## In3SbP2 (space group I-4m2), -1.5% biaxial strain in the (110) plane
PBE results
total energy per atom referenced to zero strain: 2.793 meV atom⁻¹
average in-plane stress (tensile positive): -1.067 GPa

## ordered In0.75Ga0.25Se0.75S0.25 (space group P3m1), -1.2% biaxial strain in the (0001) plane
PET-OMat-S+D3(BJ) (machine-learned potential) results
total energy per atom referenced to zero strain: 2.286 meV atom⁻¹
average in-plane stress (tensile positive): -1.143 GPa

## ordered Ge0.5Si2.5N4 (space group I-4), -1% biaxial strain in the (110) plane
SevenNet-l3i5+D3(BJ) (machine-learned potential) results
total energy per atom referenced to zero strain: 3.291 meV atom⁻¹
average in-plane stress (tensile positive): -5.450 GPa

## Nb2ZrMoO8 (space group Pmm2), -3% uniaxial strain along [010]
MACE-MPA-0 (machine-learned potential) results
total energy per atom referenced to zero strain: 5.330 meV atom⁻¹
σ (uniaxial, tension positive): -5.007 GPa

## SrCdZnAs2 (space group P3m1), +3% biaxial strain in the (0001) plane
PBE results
total energy per atom referenced to zero strain: 12.20 meV atom⁻¹
average in-plane stress (tensile positive): 2.453 GPa

## FeNiO2 (space group C2/m), -0.5% uniaxial strain along [010]
SevenNet-l3i5 (machine-learned potential) results
remark: doubtful: it relaxed to a cell whose proportions differ from the given one's by over 8%
total energy per atom referenced to zero strain: 0.131 meV atom⁻¹
σ (uniaxial, tension positive): -0.833 GPa

## bismuth monotelluride (space group R-3m), +2.25% biaxial strain in the (0001) plane
GFN1-xTB (tight binding) results
remark: doubtful: it relaxed to a cell whose proportions differ from the given one's by over 8%
total energy per atom referenced to zero strain: 4.928 meV atom⁻¹
average in-plane stress (tensile positive): 1.354 GPa

## H2YGaO4 (space group Pm), -2% biaxial strain in the (001) plane
PET-MAD-S 1.6 (machine-learned potential) results
total energy per atom referenced to zero strain: 4.981 meV atom⁻¹
average in-plane stress (tensile positive): -4.305 GPa

## lead nickel tungstate (space group Fm-3m), -1% uniaxial strain along [001]
MACE-MPA-0 (machine-learned potential) results
total energy per atom referenced to zero strain: 0.669 meV atom⁻¹
σ (uniaxial, tension positive): -1.656 GPa

## titanium orthosilicate (space group Cmmm), +0.8% biaxial strain in the (001) plane
rigid-ion Morse (force field) results
total energy per atom referenced to zero strain: 1.606 meV atom⁻¹
average in-plane stress (tensile positive): 3.359 GPa

## Ca5CdO6 (space group Cm), -0.75% uniaxial strain along [100]
PBEsol results
total energy per atom referenced to zero strain: 0.321 meV atom⁻¹
σ (uniaxial, tension positive): -0.878 GPa

## Si2N2O (space group Cmc21), -3.6% biaxial strain in the (010) plane, other dimensions held
PBEsol results
total energy per atom referenced to zero strain: 32.61 meV atom⁻¹
average in-plane stress (tensile positive): -11.91 GPa

## Y3Ir2Ga2Sb2 (space group C2/m), +1% uniaxial strain along [001]
SevenNet-0 (machine-learned potential) results
total energy per atom referenced to zero strain: 0.407 meV atom⁻¹
σ (uniaxial, tension positive): 0.615 GPa

## NaMnF4 (space group P2_1/c), +2% biaxial strain in the (001) plane
PET-OMat-S (machine-learned potential) results
total energy per atom referenced to zero strain: 2.481 meV atom⁻¹
average in-plane stress (tensile positive): 1.418 GPa

## AuAg (space group Pm), +2.25% shear strain between [010] and [001]
CHGNet 0.3.0 (machine-learned potential) results
total energy per atom referenced to zero strain: 0.401 meV atom⁻¹
shear stress component: 0.303 GPa

## SrFeO2 (space group P4/mmm), +1.6% biaxial strain in the (001) plane
PET-OMat-S (machine-learned potential) results
total energy per atom referenced to zero strain: 6.742 meV atom⁻¹
average in-plane stress (tensile positive): 4.659 GPa

## Li2GeO3 (space group Cmc21), -0.5% biaxial strain in the (010) plane
rigid-ion Morse (force field) results
total energy per atom referenced to zero strain: 0.224 meV atom⁻¹
average in-plane stress (tensile positive): -0.641 GPa

## GaAlO3 (space group R3c), +3% uniaxial strain along [0001]
SevenNet-l3i5 (machine-learned potential) results
total energy per atom referenced to zero strain: 8.595 meV atom⁻¹
σ (uniaxial, tension positive): 9.850 GPa

## ordered Sn0.5Si0.5O2 (space group Cmmm), +1.5% biaxial strain in the (010) plane
MACE-MPA-0 (machine-learned potential) results
total energy per atom referenced to zero strain: 9.429 meV atom⁻¹
average in-plane stress (tensile positive): 9.519 GPa

## ordered Cd0.5Zn0.5O (space group R3m), +1.5% biaxial strain in the (10-10) plane
r²SCAN results
total energy per atom referenced to zero strain: 2.922 meV atom⁻¹
average in-plane stress (tensile positive): 2.273 GPa

## zinc-blende cadmium sulfide, +2% uniaxial strain along [111], other dimensions held
AM05 results
total energy per atom referenced to zero strain: 2.929 meV atom⁻¹
σ (uniaxial, tension positive): 1.819 GPa

## Ti3VO8 (space group Cm), +0.5% biaxial strain in the (001) plane
MACE-MPA-0 (machine-learned potential) results
total energy per atom referenced to zero strain: 0.357 meV atom⁻¹
average in-plane stress (tensile positive): 0.985 GPa

## HfZrO4 (space group Pmmn), +0.75% biaxial strain in the (001) plane
r²SCAN results
total energy per atom referenced to zero strain: 2.131 meV atom⁻¹
average in-plane stress (tensile positive): 4.434 GPa

## SbNi2AlO6 (space group R3), +2% biaxial strain in the (0001) plane
PET-OMat-S (machine-learned potential) results
total energy per atom referenced to zero strain: 9.695 meV atom⁻¹
average in-plane stress (tensile positive): 7.296 GPa

## 2H-WSSe, +1% biaxial strain in the (0001) plane
PET-OMat-S+D3(BJ) (machine-learned potential) results
total energy per atom referenced to zero strain: 2.868 meV atom⁻¹
average in-plane stress (tensile positive): 2.426 GPa

## ordered Ge0.5Si0.5O2 (space group C2), -3% biaxial strain in the (001) plane
PET-MAD-S 1.6 (machine-learned potential) results
total energy per atom referenced to zero strain: 6.399 meV atom⁻¹
average in-plane stress (tensile positive): -2.306 GPa

## Ni3SnPbS2 (space group R-3m), +3% biaxial strain in the (0001) plane
PET-MAD-S 1.6 (machine-learned potential) results
total energy per atom referenced to zero strain: 7.477 meV atom⁻¹
average in-plane stress (tensile positive): 2.307 GPa

## AuCu5Sn6 (space group P-3m1), +1.5% biaxial strain in the (10-10) plane
PET-OMat-S (machine-learned potential) results
total energy per atom referenced to zero strain: 2.744 meV atom⁻¹
average in-plane stress (tensile positive): 1.362 GPa

## InTe (space group P63/mmc), +0.8% uniaxial strain along [11-20]
CHGNet 0.3.0+D3(BJ) (machine-learned potential) results
total energy per atom referenced to zero strain: 0.005 meV atom⁻¹
σ (uniaxial, tension positive): 0.005 GPa

## beta-tin nitride, -2% uniaxial strain along [0001]
PBE results
total energy per atom referenced to zero strain: 4.766 meV atom⁻¹
σ (uniaxial, tension positive): -4.443 GPa

## ordered In0.6Al0.4As0.4Sb0.6 (space group Imm2), +3% shear strain between [010] and [100]
PBE results
total energy per atom referenced to zero strain: 1.497 meV atom⁻¹
shear stress component: 0.518 GPa

## Pb4SnS4Se (space group R3m), -1.6% biaxial strain in the (11-20) plane
SevenNet-l3i5 (machine-learned potential) results
total energy per atom referenced to zero strain: 3.838 meV atom⁻¹
average in-plane stress (tensile positive): -1.439 GPa